{"compound": "trigonal SnNb2S2Se4", "space_group": "P3m1", "method": "HSE06+D3(BJ)", "E_f [eV atom⁻¹]": -0.79}
{"compound": "cubic ZnIrBa2O6", "space_group": "Fm-3m", "system": "-1% biaxial strain in the (001) plane", "method": "PET-OMat-S (machine-learned potential)", "remark": "not the ground state", "strain energy [meV per atom]": 1.426, "mean in-plane stress σ∥ (positive = tensile) [GPa]": -1.682}
{"compound": "rhombohedral ordered Cd0.25Hg0.25Zn0.5O", "space_group": "R3m", "method": "r²SCAN+D3(BJ)-ATM", "E_f [eV atom⁻¹]": -1.11}
{"compound": "cubic SnCa6Se2S6", "space_group": "Fm-3m", "method": "HISS+SOC", "mean atomic volume [Å^3/atom]": 25.2}